[r2SCAN meta-GGA] Cd2Ti4SiC in No. 13, superlattice period 2 + 2: mean interatomic distance between carbon and its 6 nearest neighbouring atoms = 2.125 Å, mean interatomic distance between silicon and its 6 nearest neighbouring atoms = 2.443 Å